Simulation summary

According to PBEsol, K$_2$TiNbO$_6$ [Fm$\bar{3}$m] has a bulk elastic modulus of 171 GPa.
At the r2SCAN level, K$_2$CaCdSb$_2$ [P$\bar{4}$m2] (remark: without LO-TO splitting) shows a highest optical phonon frequency at Γ of 209 1/cm.
At the LAK level, Sr$_2$GeO$_4$ [I4/mmm] (remark: doubtful: it includes the strain energy of another functional's geometry) shows a heat of formation of -2.72 eV atom⁻¹.
At the r2SCAN level, Y$_3$Ru$_2$In [P4/mmm] ((110) biaxial strain, ε = -1%) shows a strain perpendicular to the (110) plane of 0.910 %.